single Cl-for-O substitution in amorphous-phase InGaZnO$_{4}$, where the host O had one 1.97 Å bond to Zn and three bonds to In of 2.06, 2.20 and 2.21 Å / HSE06 (remark: a learned potential made the glass; not checked against measurements; one site in one model) / reaction energy of filling the O vacancy (negative if favourable) (from ½Cl2, charge 0 when empty and +1 when filled, Fermi level at the conduction band minimum) -1.08 eV / reaction energy of filling the O vacancy (negative if favourable) (from ½Cl2, charge +2 when empty and +1 when filled, Fermi level at the conduction band minimum) -1.54 eV